Computed values

At the a collision-limit estimate on r2SCAN-D4//PBE0-D3(BJ) level, the gas-phase reaction AlMe3(CO) → AlMe3 + CO (remark: not checked against measurements) shows a log10(k∞,max/s⁻¹) at 200 °C of 12.9.
According to a collision-limit estimate on CCSD(T)//PBE0-D3(BJ), the gas-phase reaction Al(allyl)Me2 → AlMe2 + allyl (remark: not checked against measurements; the program warned about an electronic state) has a log10(k∞,max/s⁻¹) at 200 °C of -12.9, a log10(k∞,max/s⁻¹) at 300 °C of -7.4 and a log10(k∞,max/s⁻¹) at 400 °C of -3.5.
At the a collision-limit estimate on ωB97M(2)//PBE0-D3(BJ) level, the gas-phase reaction GeCl3(NHtBu) → GeCl3 + NHtBu (remark: not checked against measurements) shows a log10(k∞,max/s⁻¹) at 200 °C of -17.7, a log10(k∞,max/s⁻¹) at 300 °C of -11.1 and a log10(k∞,max/s⁻¹) at 400 °C of -6.4.
At the a collision-limit estimate on PBE0-D3(BJ) level, the gas-phase reaction HfCl3(NMe2) → HfCl3 + NMe2 (remark: not checked against measurements) shows a log10(k∞,max/s⁻¹) at 200 °C of -23.9, a log10(k∞,max/s⁻¹) at 300 °C of -16.4 and a log10(k∞,max/s⁻¹) at 400 °C of -11.2.
According to a collision-limit estimate on r2SCAN-D4//PBE0-D3(BJ), the gas-phase reaction InCl2(OEt) → InCl2 + OEt (remark: not checked against measurements) has a log10(k∞,max/s⁻¹) at 200 °C of -9.3, a log10(k∞,max/s⁻¹) at 300 °C of -4.2 and a log10(k∞,max/s⁻¹) at 400 °C of -0.7.
At the a collision-limit estimate on r2SCAN-D4//PBE0-D3(BJ) level, the gas-phase reaction BiCl2(SH) → BiCl2 + SH (remark: not checked against measurements) shows a log10(k∞,max/s⁻¹) at 200 °C of -7.4, a log10(k∞,max/s⁻¹) at 300 °C of -3.1 and a log10(k∞,max/s⁻¹) at 400 °C of -0.1.
According to a collision-limit estimate on PBE0-D3(BJ), the gas-phase reaction RuCpEt(CO)2 → RuCp(CO)2 + Et (remark: not checked against measurements) has a log10(k∞,max/s⁻¹) at 200 °C of -3.1, a log10(k∞,max/s⁻¹) at 300 °C of 1.0 and a log10(k∞,max/s⁻¹) at 400 °C of 3.8.
At the a collision-limit estimate on r2SCAN-D4//PBE0-D3(BJ) level, the gas-phase reaction Ru(PhEt)(dmbd) → Ru(dmbd) + PhEt (PhEt: ethylbenzene, dmbd: 2,3-dimethylbutadiene) (remark: not checked against measurements) shows a log10(k∞,max/s⁻¹) at 200 °C of -13.5, a log10(k∞,max/s⁻¹) at 300 °C of -7.6 and a log10(k∞,max/s⁻¹) at 400 °C of -3.4.
According to a collision-limit estimate on PBE0-D3(BJ), the gas-phase reaction W(C2Me2)(CO)5 → W(CO)5 + butyne (C2Me2: 2-butyne, butyne: 2-butyne) (remark: not checked against measurements) has a log10(k∞,max/s⁻¹) at 200 °C of 3.7, a log10(k∞,max/s⁻¹) at 300 °C of 6.2 and a log10(k∞,max/s⁻¹) at 400 °C of 7.9.
According to a collision-limit estimate on ωB97M-V//PBE0-D3(BJ), the gas-phase reaction InMe2(NCO) → InMe2 + NCO (remark: not checked against measurements) has a log10(k∞,max/s⁻¹) at 200 °C of -26.4, a log10(k∞,max/s⁻¹) at 300 °C of -18.6 and a log10(k∞,max/s⁻¹) at 400 °C of -13.0.
At the a collision-limit estimate on PBE0-D3(BJ) level, the gas-phase reaction BHI2 → BHI + I (remark: not checked against measurements) shows a log10(k∞,max/s⁻¹) at 200 °C of -20.9, a log10(k∞,max/s⁻¹) at 300 °C of -14.3 and a log10(k∞,max/s⁻¹) at 400 °C of -9.8.
At the a collision-limit estimate on ωB97M(2)//PBE0-D3(BJ) level, the gas-phase reaction [Ga(vinyl)3]2 → 2 Ga(vinyl)3 (remark: not checked against measurements; the dimer is a loose pair; at the collision or kT/h limit) shows a log10(k∞,max/s⁻¹) at 300 °C of 13.1.
According to a collision-limit estimate on CCSD(T)//PBE0-D3(BJ), the gas-phase reaction Ga(NMe2)2(OH) → Ga(NMe2)2 + OH (remark: not checked against measurements) has a log10(k∞,max/s⁻¹) at 200 °C of -31.0, a log10(k∞,max/s⁻¹) at 300 °C of -22.5 and a log10(k∞,max/s⁻¹) at 400 °C of -16.5.
At the a collision-limit estimate on ωB97M-V//PBE0-D3(BJ) level, the gas-phase reaction Ca(dmamp)2 → Ca(dmamp) + dmamp (dmamp: 1-dimethylamino-2-methyl-2-propoxo) (remark: not checked against measurements) shows a log10(k∞,max/s⁻¹) at 200 °C of -30.7, a log10(k∞,max/s⁻¹) at 300 °C of -21.7 and a log10(k∞,max/s⁻¹) at 400 °C of -15.4.
According to a collision-limit estimate on PBE0-D3(BJ), the gas-phase reaction Mg(acac)2(OMe2) → Mg(acac)2 + Me2O (acac: acetylacetonato) (remark: not checked against measurements; at the collision or kT/h limit) has a log10(k∞,max/s⁻¹) at 200 °C of 13.0.
According to a collision-limit estimate on ωB97M(2)//PBE0-D3(BJ), the gas-phase reaction [W(OH)5]2 → 2 W(OH)5 (remark: not checked against measurements; a ground state's spin is unsure) has a log10(k∞,max/s⁻¹) at 200 °C of 7.6, a log10(k∞,max/s⁻¹) at 300 °C of 9.9 and a log10(k∞,max/s⁻¹) at 400 °C of 11.4.
According to a collision-limit estimate on CCSD(T)//PBE0-D3(BJ), the gas-phase reaction Y(NCO)3 → Y(NCO)2 + NCO (remark: not checked against measurements) has a log10(k∞,max/s⁻¹) at 200 °C of -38.0, a log10(k∞,max/s⁻¹) at 300 °C of -28.0 and a log10(k∞,max/s⁻¹) at 400 °C of -21.1.
According to a collision-limit estimate on r2SCAN-D4//PBE0-D3(BJ), the gas-phase reaction SiI(OMe)3 → SiI(OMe)2 + OMe (remark: not checked against measurements) has a log10(k∞,max/s⁻¹) at 200 °C of -30.8, a log10(k∞,max/s⁻¹) at 300 °C of -22.0 and a log10(k∞,max/s⁻¹) at 400 °C of -15.8.
At the a collision-limit estimate on ωB97M-V//PBE0-D3(BJ) level, the gas-phase reaction Mn(nacnac)2 → Mn(nacnac) + nacnac (nacnac: N,N'-dimethyl-2,4-pentanediiminato) (remark: not checked against measurements) shows a log10(k∞,max/s⁻¹) at 200 °C of -25.4, a log10(k∞,max/s⁻¹) at 300 °C of -17.3 and a log10(k∞,max/s⁻¹) at 400 °C of -11.6.
At the a collision-limit estimate on ωB97M-V//PBE0-D3(BJ) level, the gas-phase reaction LaEtCl2 → LaCl2 + Et (remark: not checked against measurements) shows a log10(k∞,max/s⁻¹) at 200 °C of -11.8, a log10(k∞,max/s⁻¹) at 300 °C of -6.4 and a log10(k∞,max/s⁻¹) at 400 °C of -2.6.
According to a collision-limit estimate on PBE0-D3(BJ), the gas-phase reaction Ti(OMe)3(OSiMe3) → Ti(OMe)3 + OSiMe3 (remark: not checked against measurements) has a log10(k∞,max/s⁻¹) at 200 °C of -29.0, a log10(k∞,max/s⁻¹) at 300 °C of -20.2 and a log10(k∞,max/s⁻¹) at 400 °C of -14.1.
According to a collision-limit estimate on PBE0-D3(BJ), the gas-phase reaction GaH3 → GaH2 + H (remark: not checked against measurements) has a log10(k∞,max/s⁻¹) at 200 °C of -18.8, a log10(k∞,max/s⁻¹) at 300 °C of -12.5 and a log10(k∞,max/s⁻¹) at 400 °C of -8.1.
According to a collision-limit estimate on ωB97M(2)//PBE0-D3(BJ), the gas-phase reaction Ga(allyl)3 → Ga(allyl)2 + allyl (remark: not checked against measurements) has a log10(k∞,max/s⁻¹) at 200 °C of -8.3, a log10(k∞,max/s⁻¹) at 300 °C of -3.5 and a log10(k∞,max/s⁻¹) at 400 °C of -0.1.
According to a collision-limit estimate on ωB97M-V//PBE0-D3(BJ), the gas-phase reaction Pt(CO)4 → Pt(CO)3 + CO (remark: not checked against measurements) has a log10(k∞,max/s⁻¹) at 200 °C of 13.0.
At the a collision-limit estimate on ωB97M(2)//PBE0-D3(BJ) level, the gas-phase reaction TiF2Cl2 → TiF2Cl + Cl (remark: not checked against measurements) shows a log10(k∞,max/s⁻¹) at 200 °C of -25.1, a log10(k∞,max/s⁻¹) at 300 °C of -17.7 and a log10(k∞,max/s⁻¹) at 400 °C of -12.6.
According to a collision-limit estimate on ωB97M-V//PBE0-D3(BJ), the gas-phase reaction BMe2(OiPr) → BMe2 + OiPr (remark: not checked against measurements) has a log10(k∞,max/s⁻¹) at 200 °C of -43.9, a log10(k∞,max/s⁻¹) at 300 °C of -32.7 and a log10(k∞,max/s⁻¹) at 400 °C of -24.9.
At the a collision-limit estimate on PBE0-D3(BJ) level, the gas-phase reaction Se(tBu)Cl → SeCl + tBu (remark: not checked against measurements) shows a log10(k∞,max/s⁻¹) at 200 °C of -7.0, a log10(k∞,max/s⁻¹) at 300 °C of -2.5 and a log10(k∞,max/s⁻¹) at 400 °C of 0.7.
At the a collision-limit estimate on PBE0-D3(BJ) level, the gas-phase reaction Si(SiH3)F3 → Si(SiH3)F2 + F (remark: not checked against measurements) shows a log10(k∞,max/s⁻¹) at 200 °C of -52.2, a log10(k∞,max/s⁻¹) at 300 °C of -39.9 and a log10(k∞,max/s⁻¹) at 400 °C of -31.3.
At the a collision-limit estimate on PBE0-D3(BJ) level, the gas-phase reaction PMe2Ph → PMe2 + Ph (remark: not checked against measurements) shows a log10(k∞,max/s⁻¹) at 200 °C of -18.3, a log10(k∞,max/s⁻¹) at 300 °C of -11.8 and a log10(k∞,max/s⁻¹) at 400 °C of -7.2.
At the a collision-limit estimate on ωB97M-V//PBE0-D3(BJ) level, the gas-phase reaction SbMe2Ph → SbMe2 + Ph (remark: not checked against measurements) shows a log10(k∞,max/s⁻¹) at 200 °C of -12.9, a log10(k∞,max/s⁻¹) at 300 °C of -7.3 and a log10(k∞,max/s⁻¹) at 400 °C of -3.4.
According to a collision-limit estimate on r2SCAN-D4//PBE0-D3(BJ), the gas-phase reaction Zr(NH2)(NMe2)3 → Zr(NH2)(NMe2)2 + NMe2 (remark: not checked against measurements) has a log10(k∞,max/s⁻¹) at 200 °C of -17.9, a log10(k∞,max/s⁻¹) at 300 °C of -11.5 and a log10(k∞,max/s⁻¹) at 400 °C of -7.0.
According to a collision-limit estimate on CCSD(T)//PBE0-D3(BJ), the gas-phase reaction Ta(CH2SiMe3)Cl4 → TaCl4 + CH2SiMe3 (remark: not checked against measurements) has a log10(k∞,max/s⁻¹) at 200 °C of -6.6, a log10(k∞,max/s⁻¹) at 300 °C of -1.8 and a log10(k∞,max/s⁻¹) at 400 °C of 1.6.